{"formula": "Mg3BN3", "sg": "P4/mmm", "case": "calculated at 300 K", "xc": "r²SCAN", "cubic-to-harmonic force ratio in percent at classical thermal displacements": 16, "percent 4-phonon contribution to τ⁻¹ of heat-carrying phonons": 16, "100 × κ_C/(κ_P + κ_C)": 3}
{"formula": "VTaO4", "sg": "P2_1/c", "xc": "r2SCAN+U", "magnetic moment per atom [μB per atom]": 0.00}